First-principles data

According to r²SCAN, an In atom (bonded to 5 O; 3.92 Å from the defect) at interstitial H (charge -1; as H on metal; nearest metals Zn at 1.6 Å, Zn at 1.7 Å, In at 3.2 Å, In at 3.2 Å and Ga at 3.3 Å) in am-InGaZnO4 (remark: such values missed their lab check, which had only other elements; a learned potential made the glass; usually not the lowest form at this charge) has a quadrupole coupling C_Q of ¹¹⁵In of -250 MHz and a field-gradient asymmetry η of 0.20.

According to LAK on r2SCAN geometries, an In atom (neighbours O at 2.16, 2.20, 2.22, 2.23 and 2.23 Å; H at 1.90 Å; nearest metal In at 3.19 Å; 1.9 Å from the defect) at an O vacancy holding two H (charge 0; as two H on metals; the missing O was bonded to 4 In; nearest metals In at 2.1 Å, In at 2.1 Å, In at 2.3 Å, In at 2.5 Å and In at 3.5 Å) in a-In-Zn-O (cation ratio In:Zn = 1:1) (remark: such values missed their lab check, which had only other elements; a learned potential made the glass; includes a lasting rearrangement of the glass) has a quadrupole coupling C_Q of ¹¹⁵In of 101 MHz and a field-gradient asymmetry η of 0.43.

According to r²SCAN, an In atom (bonded to 5 O; 3.45 Å from the defect) at an O vacancy (charge +2; the missing O was bonded to 2 In and 1 Ga; nearest metals In at 2.3 Å, In at 2.3 Å, Ga at 2.4 Å, Zn at 2.6 Å and Zn at 3.4 Å) in amorphous multicomponent oxide with In, Ga and Zn cations in a mole ratio of 4:2:3 (remark: such values missed their lab check, which had only other elements; a learned potential made the glass) has a quadrupole coupling C_Q of ¹¹⁵In of 236 MHz and a field-gradient asymmetry η of 0.37.

At the HSE06 on r2SCAN geometries level, an In atom (bonded to 5 O; to 6 O without the defect; 2.69 Å from the defect) at an O vacancy (charge +2; the missing O was bonded to 3 In; nearest metals In at 2.5 Å, In at 2.7 Å, In at 2.8 Å, In at 2.9 Å and In at 3.6 Å) in amorphous In2O3 (remark: such values missed their lab check, which had only other elements; a learned potential made the glass) shows a quadrupole coupling C_Q of ¹¹⁵In of 329 MHz.

According to r²SCAN, an In atom (neighbours O at 2.10, 2.16, 2.17 and 2.36 Å; H at 1.85 Å; nearest metal Zn at 2.96 Å; 1.85 Å from the defect) at an O vacancy holding one H (charge -1; as H on metal; the missing O was bonded to 3 In and 1 Zn; nearest metals In at 1.7 Å, In at 2.0 Å, In at 2.3 Å, In at 3.5 Å and In at 3.9 Å) in amorphous multicomponent oxide with In, Ga and Zn cations in a mole ratio of 10:1:1 (remark: such values missed their lab check, which had only other elements; a learned potential made the glass; it may ionize in a larger cell; metals trap two of the electrons, and in HSE06 such forms are almost never as stable as charge +1) has a quadrupole coupling C_Q of ¹¹⁵In of -133 MHz and a field-gradient asymmetry η of 0.67.